Calculated properties

Q: What does DFT-PBE give for trigonal GaAlN$_{2}$ (P3m1, #156)?
A: The mean atomic volume is 11.2 Å³/atom.

Task: estimate the r2SCAN+D3(BJ) result for a (11-20)-oriented rhombohedral Ga$_{2}$S$_{3}$ surface (R-3c, #167) (film thickness 6.2 Å) (remark: doubtful: it includes the strain energy of another functional's geometry).
Answer: surface energy γ 0.54 J/m^2

Q: What does DFT-PBEsol give for a (110)-oriented tetragonal WMoGeSi$_{3}$ surface (P4mm, #99) (film thickness 4.6 Å)?
A: The surface energy γ is 2.30 J/m^2.

Task: estimate the DFT-PBEsol result for neutral interstitial Zn (Zn$_{i}$) in tetragonal NaZnAs (P4/nmm, #129) (relative to the pure elements, supercell of 24 atoms).
Answer: E$_{form}$ 2.17 eV

Task: estimate the DFT-PBEsol result for tetragonal HfGeSnSiO$_{8}$ (I-4m2, #119).
Answer: CBM effective mass 0.24 m_e

Q: What does DFT-PBE give for a neutral As monovacancy (V$_{As}$) in CuAu-ordered AlGaAs$_{2}$ (relative to the pure elements, supercell of 32 atoms)?
A: The E$_{form}$ is 3.61 eV.

Task: estimate the DFT (r2SCAN) result for a neutral Ti-on-Ir antisite in A15 Ti3Ir (Pm-3n) (32-atom cell).
Answer: mean outward relaxation of the nearest neighbours around the defect 0.074 Å and maximum displacement of a host atom from its unrelaxed position 0.075 Å

Task: estimate the DFT-PBE result for the (11-20) surface of 2H-SiC (P63mc) (6.2 Å film, hydrogen-capped).
Answer: electron affinity (EA) 1.89 eV

Measurements on SiO2 (amorphous) find a mean surface energy of 0.26 J/m² (siloxane (Si-O-Si) surface).
Q: What does DFT-PBE give for the (100) surface of stishovite (SiO2) (P42/mnm) (8.4 Å film) (remark: doubtful: it includes the strain energy of another functional's geometry)?
A: The surface energy γ is 1.09 J/m^2.

Q: What does hybrid DFT (HSE06) give for Fe incorporated on the Mo sublattice (Fe$_{Mo}$) in hexagonal WMoS$_{4}$ (P-6m2, #187) ((0001)-oriented, in-plane biaxial strain of +2%, 1 of 4 sites doped) (remark: doubtful: the moment doesn't fit the electron count, so bands are partly filled on this k-mesh)?
A: The computed energy of the lowest unoccupied state relative to the highest occupied state is 0.000 eV, the total magnetic moment per cell is 2.494 μ_B and the largest local magnetic moment (spin contribution) is 3.096 μ_B.

Q: What does DFT (r2SCAN) give for a (100)-oriented orthorhombic NbW$_{2}$ surface (Fmmm, #69) (film thickness 4.8 Å)?
A: The work function is 3.89 eV.

In the lab, bulk KHg2 (Imma) shows a band gap of 0 eV (a metal, no gap).
Q: What does DFT (r2SCAN) give for a (110)-oriented orthorhombic KHg$_{2}$ surface (Imma, #74) (film thickness 6.5 Å)?
A: The computed band-gap energy is 0.00 eV.

Q: What does rev-vdW-DF2 give for monoclinic SnGe$_{7}$Se$_{5}$TeS$_{2}$ (Pm, #6)?
A: The mean atomic volume is 23.9 Å³/atom.

Q: What does SevenNet-l3i5 (machine-learned potential) give for Sn substituting for P (next to 3 Al and 1 Ga) in GaAlP2 (P3m1) (1 in 18)?
A: The ΔE$_{sub}$ is 2.06 eV.

Task: estimate the DFT-PBEsol result for a (11-20)-oriented hexagonal MnCo surface (P-6m2, #187) (film thickness 8.5 Å) (remark: doubtful).
Answer: average DOS within approximately ±0.2 eV of the Fermi level 1.925 states/eV per atom

Task: estimate the DFT-PBE result for a neutral Sb monovacancy (V$_{Sb}$) (next to 1 B and 3 Ga) in rhombohedral GaBSb$_{2}$ (R3m, #160) (relative to the pure elements, supercell of 28 atoms) (remark: doubtful: it includes the strain energy of another functional's geometry).
Answer: E$_{form}$ 0.09 eV